DFT results

TaV₂CN₂ (Amm2); MACE-MPA-0 (machine-learned potential); compression modulus: 329 GPa